{"compound": "a shorted capacitor of polar (Pca21) Hf0.5Zr0.5O2 (001) between Mo-ended MoN(0001) electrodes", "system": "8 cation planes thick, ordered alloy, NiAs-type MoN strained to fit the film, abrupt single-domain model, polarization counted from cubic fluorite, at the interface that the polarization points toward", "method": "r2SCAN+rVV10", "remark": "not checked against measurements; the electrode is strained by up to 8.1%", "areal number density of film Hf to electrode Mo contacts [per nm²]": 15.1, "d_min(Hf_film–Mo_electrode) [Å]": 2.91, "average Hf(film)–Mo(electrode) bond length [Å]": 3.29}
{"compound": "a shorted capacitor of polar (Pca21) Hf0.5Zr0.5O2 (001) between Mo(110) electrodes", "system": "8 cation planes thick, ordered alloy, bcc Mo strained to fit the film, abrupt single-domain model, polarization counted from cubic fluorite, with La in place of all the outermost cations and 1/2 O removed for each outermost cation at its top interface, polarized away from the top interface, at the interface that the polarization points toward", "method": "r2SCAN+rVV10", "remark": "not checked against measurements; the film reconstructed here", "areal number density of film Hf to electrode Mo contacts [per nm²]": 13.9, "d_min(Hf_film–Mo_electrode) [Å]": 2.81, "average Hf(film)–Mo(electrode) bond length [Å]": 3.27}